DFT results

tetragonal MgNNi (P42/mmc), Mn_Mg defect, 1/8 substitution; PET-OMat-S (machine-learned potential); substitution energy 1.08 eV
Al11InP2Sb10 (Amm2); BEEF-vdW; mh* (harmonic average over directions) 0.293 m_0
rhombohedral Br6Ga2Ra (R3), 2D sheet, 1 layer thick; mTASK (remark: doubtful); average electron effective mass 3.30 m_0
tetragonal Cu2PuSi2 (100) surface (I4/mmm), film thickness 5.9 Å; r2SCAN (remark: not the ground state); E_vac − EF 4.03 eV
tetragonal Cu2Ti3 (110) surface (I4/mmm), film thickness 6.5 Å; EAM (force field); E_surf 1.47 J/m²
tetragonal Co5Fe2Ni (I4/mmm), V_Ni× defect, simulation box of 32 atoms; TM; density of states within about 0.4 eV of the Fermi energy 0.894 states/eV per atom; spin polarization P close to the Fermi level -62.00 %; M_tot per cell 57.41 μ_B; maximum local spin moment 2.736 μ_B
Ca3Mg4Y2, (0001) film, about 10 Å thick (on the ordered crystal's own axes), with Ba for the outermost Ca; SCAN+rVV10; density of states within about 0.2 eV of the Fermi energy 1.128 states/eV per atom
orthorhombic AgCuSc2Sr2Te6 (Amm2); PBEsol; calculated band gap Eg 0.19 eV
monoclinic AgBaInP2 (001) surface (C2/m), film thickness 9.1 Å; MS-B86bl (remark: doubtful: it includes the strain energy of another functional's geometry); E_surf 0.25 J/m²
Ti4C3Bi (P63/mmc); r2SCAN; density of states within about 0.4 eV of the Fermi energy 0.471 states/eV per atom
tetragonal Al2MoO6 (100) surface (P42/mnm), film thickness 9.0 Å; HSE06; CBM depth below vacuum 6.43 eV
orthorhombic Cr2MnO8Te (Cmmm); PBEsol (remark: not the ground state); K0 201 GPa
SnGePb3Si3 (Cm); SCAN; calculated band gap Eg 0.00 eV
Sc2TiPt9 (P4/mmm), neutral Sc vacancy, 24-atom cell; HSE06; density of states within about 0.4 eV of the Fermi energy 0.572 states/eV per atom
cubic Ge3La4 (I-43d), Bi_Ge defect, 1/12 substitution; HSE06; substitution energy -0.30 eV
monoclinic Bi3Se2Te2 (110) surface (C2/m), film thickness 4.2 Å; r2SCAN; density of states within about 0.2 eV of the Fermi energy 0.606 states/eV per atom
Mo2CrMn3 (R-3m); HSE12s (remark: doubtful: the cell isn't fully relaxed); density of states within about 0.4 eV of the Fermi energy 0.736 states/eV per atom
rhombohedral S8TaZr3 (R-3m); r²SCAN+D3(BJ); density of states within about 0.4 eV of the Fermi energy 0.320 states/eV per atom
rhombohedral Au2CuSr (10-10) surface (R-3m), film thickness 5.1 Å; r²SCAN+SOC; E_vac − EF 3.24 eV
monoclinic GeIrNi7Si7 (Pm), Au_Ni defect (site 7 of 7), 1/14 substitution; SevenNet-l3i5 (machine-learned potential); substitution energy 1.51 eV
tetragonal Al2BiSb (110) surface (I-42d), film thickness 8.8 Å; HSE06; calculated band gap Eg 1.12 eV
tetragonal Al3NiPt2 (P-4m2), Ga_Pt defect, 1/8 substitution; HSE06; density of states within about 0.4 eV of the Fermi energy 0.386 states/eV per atom
orthorhombic Cd3HgS2Te2 (Amm2), In_Cd defect (site 1 of 2), 1/12 substitution; HSE06 (remark: doubtful: the k-mesh, or the interpolation on it, may be too coarse); calculated largest spacing between adjacent energy levels near the Fermi level 0.639 eV
monoclinic C3Hf2V2 (C2/m); PBEsol; density of states within about 0.4 eV of the Fermi energy 0.409 states/eV per atom
tetragonal CoFeZn (100) surface (I4mm), film thickness 11.4 Å; HISS (remark: doubtful: the cells may be in different spin or electronic states, so their differences needn't come from the stated change); maximum local spin moment 3.357 μ_B
1T-NbSe2 (P-3m1); rVV10; density of states within about 0.4 eV of the Fermi energy 0.583 states/eV per atom
rhombohedral CuGa4Ni2Y (10-10) surface (R-3m), film thickness 5.8 Å; N12 (remark: doubtful: it includes the strain energy of another functional's geometry); E_surf 1.54 J/m²
InNiO3 (R3c); WC (remark: doubtful: it includes the strain energy of another functional's geometry); ΔEf -1.18 eV atom⁻¹
tetragonal Ba2IrO4 (I4/mmm), Lu_Ba defect, 1/10 substitution; vdW-DF2; density of states within about 0.4 eV of the Fermi energy 0.441 states/eV per atom
tetragonal AlMnPd6 (P4/mmm), C_i× defect, vs. pure elements, 32 atoms/cell; r2SCAN; formation enthalpy 1.22 eV
orthorhombic PtSbSe (110) surface (Pmn21), film thickness 9.6 Å; r2SCAN; E_surf 0.43 J/m²
monoclinic GeSe6Sn2 (C2/m); r²SCAN+D3(BJ); ΔEf -0.34 eV atom⁻¹